First-principles data

Q: What does PBE0-D3(BJ)//ωB97X-D3(BJ) give for F-atom loss on electron ionization of gaseous InF3(CO) (products: InF2(CO)⁺ + F + 2 e⁻) (remark: not checked against measurements)?
A: The thermochemical reaction threshold ΔE(0 K) is 12.67 eV.

Q: What does PBE0-D3(BJ)//ωB97X-D3(BJ) give for the product complex of the gas-phase silylation Ir(C2H4)2Cp + SiH4 → Ir(C2H4)2(SiH3) + CpH (singlet) (remark: not checked against measurements)?
A: The ΔH_298 with respect to the isolated reactants is -32.4 kJ mol⁻¹.

Task: estimate the PBE0-D3(BJ)//ωB97X-D3(BJ) result for electron-attachment-induced OH loss from gas-phase HNO3 giving NO2⁻ (parent molecule: nitric acid) (remark: not checked against measurements).
Answer: thermochemical reaction threshold ΔE(0 K) 0.05 eV

Task: estimate the HSE06 ΔSCF on r2SCAN+rVV10 geometries result for a surface O atom (bonded to 2 Al, and to Si of the adsorbate; accepting an H bond from O; 0.1 Å above the adsorbate-free surface's top heavy atom) beside the adsorbed product of the step O-H* + Si(OEt)4 → O-Si(OEt)3* + EtOH on hydroxylated α-Al2O3(0001) (15.3 bridging OH/nm²) (coverage 0.73 per nm²) (remark: its lab check passed, but had no case like this; the product may have lower forms).
Answer: binding energy Eb of the oxygen 1s level with respect to the vacuum level of the surface without adsorbates (calibrated to one measured line) 535.35 eV and O 1s BE shift from the substrate signal 1.19 eV